| crystal | system | method | remark | result |
|---|---|---|---|---|
| Pd at the coincidence interface of Ru(0001) with O-terminated α-quartz SiO2(0001) | one solute atom per 0.82 nm², matched at 13:4 surface cells, rotated by 13.9°, SiO2 strained by -0.9% and -0.9% | DFT-PBEsol | the same calculation in r2SCAN missed its lab check; an idealized interface, with no sites tried inside the SiO2; the fracture surfaces are metastable; the bare oxygen-rich face may have a lower form | Rice-Wang change in the work of separation per solute atom (negative if embrittling) (solute on the Ru fracture surface) -0.15 eV |
| Fe at the Σ11 (113)[1-10] symmetric tilt grain boundary in fcc Cu | one solute atom per 0.85 nm² | DFT-PBEsol | only its sign in r2SCAN was checked against measurements | Rice-Wang change in the work of separation per solute atom (negative if embrittling) (solute at its most stable site on either fracture surface) -0.10 eV |
| Sn at the coincidence interface of Mo(110) with N-terminated TiN(111) | one solute atom per 0.98 nm², matched at 14:13 surface cells, rotated by 0.8°, TiN strained by 0.2% and -2.7% | DFT-PBEsol | the same calculation in r2SCAN missed its lab check; an idealized interface, with no sites tried inside the TiN; the fracture surfaces are metastable | Rice-Wang change in the work of separation per solute atom (negative if embrittling) (solute on the Mo fracture surface) -2.39 eV |
| Ti substituting for Si at the coincidence interface of tetragonal WSi₂(110) with N-terminated TiN(111) | one solute per 0.71 nm² of interface, lattice-matched at 4:9 surface cells with a 0.2° twist, mismatch strain of 1.2% and 0.4% taken up by TiN | DFT-r2SCAN | this method missed its lab check; an idealized interface, with no sites tried inside the TiN; the fracture surfaces are metastable | Rice-Wang change in the work of separation per solute atom (negative if embrittling) (solute on the TiN fracture surface) -0.33 eV; change in the work of separation per area (solute on the TiN fracture surface) -0.07 J/m² |
| interfacial Cr in the Ru(0001)/Ti-TiN(111) coincidence interface (Ti-terminated TiN) | one solute per 1.01 nm² of interface, lattice-matched at 16:13 surface cells with a 13.9° twist, mismatch strain of 0.3% and 0.3% taken up by TiN | DFT-r2SCAN | this method missed its lab check; an idealized interface, with no sites tried inside the TiN; the conductor would break within itself first | Rice-Wang change in the work of separation per solute atom (negative if embrittling) (solute on the TiN fracture surface) 0.54 eV; change in the work of separation per area (solute on the TiN fracture surface) 0.09 J/m² |
| F at the Σ5 symmetric tilt grain boundary with [001] tilt axis and (210) GB plane in bcc Mo | 0.89 nm² per solute atom | RPBE | only its sign in r2SCAN was checked against measurements | Rice-Wang change in the work of separation per solute atom (negative if embrittling) (solute left where the cleavage finds it) -3.38 eV |
| B at the coincidence interface of Cu(111) with Ta-terminated WC-type TaN(0001) | one solute atom per 0.66 nm², matched at 4:3 surface cells, rotated by 30°, TaN strained by -0.6% and -0.6% | DFT-r2SCAN | this method missed its lab check; an idealized interface, with no sites tried inside the TaN; the host has moments that may be an artifact; the conductor would break within itself first | Rice-Wang change in the work of separation per solute atom (negative if embrittling) (solute on the TaN fracture surface) -0.18 eV; change in the work of separation per area (solute on the TaN fracture surface) -0.04 J/m² |
| Ag at the coincidence interface of Mo(110) with two sheets of graphene | one solute atom per 1.12 nm², matched at 16:22 surface cells, rotated by 6.2°, graphene strained by -0.1% and -2.6% | RPBE+D4 | the same calculation in r2SCAN missed its lab check; an idealized interface, with no sites tried inside the graphene; its dispersion energy is unsure; its electronic state is unsure | Rice-Wang change in the work of separation per solute atom (negative if embrittling) (solute on the graphene fracture surface) 2.05 eV |
| Ti on Sc sites at the coincidence-matched interface of bilayer graphene with Al₃Sc(111) | one solute atom per 0.87 nm², matched at 3:16 surface cells, rotated by 30°, graphene strained by 1.8% and 1.8% | rev-vdW-DF2 | the same calculation in r2SCAN missed its lab check; an idealized interface, with no sites tried inside the graphene | Rice-Wang change in the work of separation per solute atom (negative if embrittling) (solute on the Al3Sc fracture surface) 0.00 eV |
| Ru substituting for Al at the coincidence interface of Al-terminated θ-CuAl2(001) with Ti(0001) | A = 1.08 nm² per solute, coincidence lattice of 3:15 surface meshes, azimuthal rotation 15°, Ti strained by 0.1% and -3.6% | DFT-PBEsol | the same calculation in r2SCAN missed its lab check; an idealized interface, with no sites tried inside the Ti; the partner has distorted; the interface was relaxed in a higher electronic state; the conductor would break within itself first; the fracture surfaces are metastable | Rice-Wang change in the work of separation per solute atom (negative if embrittling) (solute on the Ti fracture surface) 1.27 eV |
| N at the Σ5 symmetric tilt grain boundary with [001] tilt axis and (310) GB plane in bcc W | 0.79 nm² per solute atom | RPBE | only its sign in r2SCAN was checked against measurements | Rice-Wang change in the work of separation per solute atom (negative if embrittling) (solute at its most stable site on either fracture surface) -1.60 eV |
| P-for-Ti substitutional defect at the coincidence heterointerface between C54 TiSi₂(001) and Ru(0001) | 1 solute atom per 0.79 nm², 1:3 surface cell match, 29.9° rotation, Ru strained by 2% and 1.4%, a < b < c setting | DFT-r2SCAN | this method missed its lab check; an idealized interface, with no sites tried inside the Ru; the conductor would break within itself first | Rice-Wang change in the work of separation per solute atom (negative if embrittling) (solute on the TiSi2 fracture surface) -1.82 eV; change in the work of separation per area (solute on the TiSi2 fracture surface) -0.37 J/m² |